DFT results

r2SCAN meta-GGA predicts that Co4B3 (space group C2/c) (at 5 GPa) has a magnetic moment per atom of 0.48 μ_B/atom. DFT (PBE) predicts that D03 GaFe3 (on the lattice of Fe3Si) has a magnetic moment per atom of 1.44 μ_B/atom. DFT (PBE) predicts that PbRuSr2O6 (space group P4/mmm) (remark: doubtful) has a magnetic moment per atom of 0.28 μ_B/atom. r2SCAN meta-GGA predicts that κ-AlFe3C has a magnetic moment per atom of 1.14 μ_B/atom. DFT-LDA predicts that V2Al3As3 (space group R32) (on the lattice of In3V2As3) has a magnetic moment per atom of 0.54 μ_B/atom. DFT (PBEsol) predicts that Co4CaO8 (space group R-3m) (+1% uniaxial strain along [0001]) has a magnetic moment per atom of 0.15 μ_B/atom. HSE06 hybrid DFT gives CoZn5O6 (space group Cm) (remark: not the ground state) a magnetic moment per atom of 0.25 μ_B/atom. TPSS gives R-phase FeBiO3 (+0.75% biaxial strain in the (0001) plane) a magnetic moment per atom of 0.00 μ_B/atom. Experiment gives FeBiO3 (perovskite) a saturation moment per atom of 0.01 μB (in a saturating field, 5 K, weak ferromagnetism of canted antiferromagnet, epitaxial film, SQUID magnetometry). PBE+U predicts that CdMnSeTe (space group R3m) (+2% uniaxial strain along [0001]) (remark: not the ground state) has a magnetic moment per atom of 1.25 μ_B/atom. SCAN gives Co2PtNi (space group C2/m) (+3.6% biaxial strain in the (001) plane, other dimensions held) a magnetic moment per atom of 1.27 μ_B/atom. DFT (PBEsol) gives NiPdCoFe3 (space group Amm2) a magnetic moment per atom of 1.73 μ_B/atom. r2SCAN meta-GGA gives CoSO4 (space group Cmcm) (+2.4% biaxial strain in the (100) plane, other dimensions held) a magnetic moment per atom of 0.50 μ_B/atom. TPSS gives RuZrSr2O6 (space group I4/m) (+4.5% biaxial strain in the (001) plane) a magnetic moment per atom of 0.20 μ_B/atom. DFT-LDA gives SrTi2ZrO6 (space group R32) a magnetic moment per atom of 0.11 μ_B/atom. PW91 gives RhCo3 (space group R-3m) a magnetic moment per atom of 1.43 μ_B/atom. DFT (PBE) predicts that Co3VN (space group Pm-3m) (remark: doubtful) has a magnetic moment per atom of 0.95 μ_B/atom. DFT (PBE) gives MnCdZn2O4 (space group P3m1) (on the lattice of MgCdZn2O4) a magnetic moment per atom of 0.60 μ_B/atom. r2SCAN meta-GGA gives NiFe2Pt3 (space group Pmm2) a magnetic moment per atom of 1.32 μ_B/atom. r2SCAN meta-GGA predicts that Co (space group Fm-3m) has a magnetic moment per atom of 1.81 μ_B/atom. Experimentally, Co (Fm-3m) has a saturation moment per atom of 1.7 μB (fcc, bulk phase value). optB88-vdW gives Cr2TiHfN4 (space group P2/m) (on the lattice of HfTiV2N4) a magnetic moment per atom of 0.52 μ_B/atom. PBE+D3(BJ) gives TaReS4 (space group P-6m2) a magnetic moment per atom of 0.04 μ_B/atom. rSCAN predicts that Co2RhRu (space group P3m1) (-1.5% biaxial strain in the (0001) plane) has a magnetic moment per atom of 0.88 μ_B/atom. r2SCAN meta-GGA predicts that Co5IrW2 (space group Amm2) has a magnetic moment per atom of 0.39 μ_B/atom. DFT (PBEsol) predicts that Ni7Ru (space group Im-3m) (remark: doubtful) has a magnetic moment per atom of 0.49 μ_B/atom.